Simulation summary

α-cristobalite SiO2(101) with 4.9 single silanols per nm², band of the bend of OH bonded to Ru (one mode per cell) at the reacting site after the step O-Ru(C5H5)* + H2O → O-Ru(OH)* + CpH (earlier: RuCp2 binds at O-H and loses Cp as CpH), 1.6 nm² cell
functional: r2SCAN+rVV10
remark: such values missed their lab check in r2SCAN+rVV10; the product may have lower forms
harmonic frequency: 876 cm^-1